Calculated properties

MoTaN [P4/nmm], substitutional antimony impurity at the molybdenum site (SbMo), 6.25% Sb; DFT-HSE06; average DOS within approximately ±0.4 eV of the Fermi level: 0.197 states/eV per atom
RhCr(100) surface [Cmmm], 11.4 Å film; DFT-HSE06; computed energy gap: 0.00 eV
Al3PtY3Ge2 [P-62m]; MACE-MPA-0 (machine-learned potential) (remark: without LO-TO splitting); maximum zone-center phonon frequency (no LO-TO splitting): 288 1/cm
PtPb3Bi [P42/mnm], In substituting for Bi, 1 in 8; DFT-PBEsol; average DOS within approximately ±0.4 eV of the Fermi level: 0.411 states/eV per atom
Ni2Co2Pd2Si2Ge [Pm]; SevenNet-0 (machine-learned potential); mean atomic volume: 12.5 A^3/atom
CaMgSbI, sheet; DFT-HSE06; computed widest band gap in the vicinity of the Fermi level: 2.132 eV; computed electronic gap between occupied and empty levels: 2.132 eV
V2Nb2C3(001) surface [C2/m], 14.9 Å film; DFT-r2SCAN; surface energy: 2.38 J/m^2
CdHg4STe4 [Imm2], (100) surface, 9.0 Å film; DFT-r2SCAN; electron affinity χ: 4.24 eV
Li3PS3O [Cm]; DFT-PBEsol; computed energy gap: 2.96 eV
CdZn2Be2SSe4 [Imm2]; DFT (LDA) (remark: doubtful: it includes the strain energy of another functional's geometry); energy of mixing ΔE_mix (reference states: Be2Cd3SSe4 and Be2Zn3SSe4, both in space group Imm2): 6.406 meV atom⁻¹
AlTi [P3m1], substitutional niobium impurity at the titanium site (NbTi) (site 1 of 5), 1 in 20; rev-vdW-DF2; average DOS within approximately ±0.4 eV of the Fermi level: 0.888 states/eV per atom
AuIrHf4 [P4/mmm]; r2SCAN+D3(BJ) (remark: doubtful: it includes the strain energy of another functional's geometry); formation energy: -0.59 eV per atom